Simulation summary

Within PBEsol, Ca₃AsSb in Pm3̄m (uniaxially strained by +1.2% along [110]) is found to have a lowest zone-center optical phonon frequency (negative if imaginary) of -64.72 1/cm.

TiMo2NiSi4 in Pm was studied in SevenNet-0 (machine-learned potential) (remark: doubtful: it relaxed to a cell whose proportions differ from the given one's by over 8%), where its lowest zone-center optical phonon frequency (negative if imaginary) equals 92.70 1/cm.

Within PET-MAD-S 1.6 (machine-learned potential), a nanosheet of HfZrSe₄ is found to have a lowest zone-center optical phonon frequency (negative if imaginary) of 54.60 1/cm.

Within PBE, PtP₂ in C2/c is found to have a lowest zone-center optical phonon frequency (negative if imaginary) of 99.23 1/cm.

Within PET-OMat-S (machine-learned potential), Y₃C₂Br in P3̄m1 is found to have a lowest zone-center optical phonon frequency (negative if imaginary) of 59.41 1/cm.

Within MACE-MPA-0 (machine-learned potential), a nanosheet of ZnAl₂Se₄ (at the lattice parameters of ZnAl₂S₄) is found to have a lowest zone-center optical phonon frequency (negative if imaginary) of 24.74 1/cm.

LaY₃Pt₄Bi₄ in Cm was studied in PET-OMAD-S (machine-learned potential), where its lowest zone-center optical phonon frequency (negative if imaginary) equals 56.31 1/cm.

Within SevenNet-0+D3(BJ) (machine-learned potential), Rb₅LiS₆ in Amm2 (remark: doubtful: it relaxed to a cell whose proportions differ from the given one's by over 8%) is found to have a lowest zone-center optical phonon frequency (negative if imaginary) of -85.26 1/cm.

Within PBEsol, In2PAs in P-4m2 is found to have a lowest zone-center optical phonon frequency (negative if imaginary) of 58.75 1/cm.

RuNiAl2 in P4/mmm (-2% biaxial strain in the (001) plane) was studied in PET-OMat-S (machine-learned potential), where its lowest zone-center optical phonon frequency (negative if imaginary) equals 170.5 1/cm.

Ga₄SnSiO₁₀ in Amm2 was studied in PBEsol, where its lowest zone-center optical phonon frequency (negative if imaginary) equals 86.35 1/cm.

C15 CaAl2 in Fd-3m (at 2 GPa) was studied in PBE+D4, where its lowest zone-center optical phonon frequency (negative if imaginary) equals 186.3 1/cm.

RhCd₂ in P4/mmm was studied in WC, where its lowest zone-center optical phonon frequency (negative if imaginary) equals 82.02 1/cm.

Within MACE-MPA-0+D3(BJ) (machine-learned potential), Mo₂S₃Se in P3m1 (uniaxially strained by -1.5% along [11̄00]) is found to have a lowest zone-center optical phonon frequency (negative if imaginary) of 20.94 1/cm.

Within MACE-MPA-0 (machine-learned potential), RuWCN in Pmm2 is found to have a lowest zone-center optical phonon frequency (negative if imaginary) of 33.60 1/cm.

Within PET-OMAD-S (machine-learned potential), AuCu₂ in P3̄m1 is found to have a lowest zone-center optical phonon frequency (negative if imaginary) of 73.78 1/cm.